Simulation summary

When substitutional zinc adjacent to interstitial fluorine (Zn$_\text{Si}$–F$_\text{i}$) in diamond cubic Si (Fd$\bar{3}$m) (charge 0, spin 1/2, about Cs symmetry) is calculated with r2SCAN on HSE06 geometries, the total spin population on the F atoms is 0.02 electrons, the total spin population on the Si atoms is 0.87 electrons and the total spin population on the Zn atoms is 0.12 electrons.
When a substitutional nitrogen impurity at the oxygen site adjacent to interstitial fluorine (N$_\text{O}$–F$_\text{i}$) in monoclinic HfO$_2$ (charge -1, spin 1/2, on the O site with 3 Hf at a mean 2.08 Å, about C1 symmetry) is calculated with PBEsol on HSE06 geometries (remark: this charge is never the stable one), the total spin population on the F atoms is 0.10 electrons, the total spin population on the Hf atoms is 0.02 electrons, the total spin population on the N atoms is 0.72 electrons and the total spin population on the O atoms is 0.16 electrons.
We ran HSE on a substitutional nitrogen impurity at the oxygen site adjacent to interstitial fluorine (N$_\text{O}$–F$_\text{i}$) in alpha-quartz O$_2$Si (charge -1, spin 1/2, about C1 symmetry) and found that its total spin population on the F atoms is 0.08 electrons, its total spin population on the N atoms is 0.85 electrons, its total spin population on the O atoms is 0.06 electrons and its total spin population on the Si atoms is 0.02 electrons.